band alignment (HSE06, as a correction to r2SCAN) run on monoclinic Hf3AlLaSr5Ge2O18 (space group C2), (100) surface plane, against: GaN (remark: about 1.2 eV more on a face of like energy) finished: HSE06 conduction band offset relative to GaN = 2.14 eV
r²SCAN run on rhombohedral Al2DyLaO6 (space group R32), (10-14) surface plane (remark: 4f levels left out) finished: valence band maximum below the vacuum level = 6.6 eV
r²SCAN run on tetragonal PbW9As2 (space group P4/mmm), (001) surface plane finished: surface energy per unit area = 0.3 J m-2
r²SCAN run on rhombohedral Nb6Zr20CaN27 (space group R-3m) finished: ΔE_f = -1.7 eV/atom